Calculated properties

Crystal & Case & Functional & Remark & Result \\
\hline
amorphous SiO$_{2}$ film surface with an areal OH density of 4.1/nm² & reaction OH* + BuNH2 → C4H10N* + H2O (BuNH2 = butylamine), 1.45 nm² cell & rev-vdW-DF2//r2SCAN+rVV10 & not checked against measurements; one patch of a glass that a learned potential made; the slab has a lower form & ΔE$_{rxn}$ (separated reactants → separated products) 0.23 eV; net reaction energy with reactants and products at infinite separation and the surface annealed 0.10 eV \\
surface reaction Si(CH$_{3}$)$_{3}$(OH)_ads → Si(CH$_{3}$)$_{2}$(OH)_ads + CH$_{3}$_ads over Ru(0001) & - & RPBE//rev-vdW-DF2 & not checked against measurements & reaction energy with each species adsorbed separately -0.21 eV \\
clean (110) facet of Mo & reaction OctSH → C8H17S* + H* (by C-H scission; OctSH = 1-octanethiol), 1.54 nm² cell & rev-vdW-DF2//r2SCAN+rVV10 & not checked against measurements & ΔE$_{r}$ for forming the adsorbed products from the non-interacting reactants -2.43 eV \\
Rh(cyclo[CCHCHCHCH])(cod)* → Rh(cod)* + cyclo[CCHCHCHCH]* on Rh(211) & cod: 1,5-cyclooctadiene & RPBE//rev-vdW-DF2 & this method puts whole depositions too far uphill & reaction energy with each species adsorbed separately -0.35 eV \\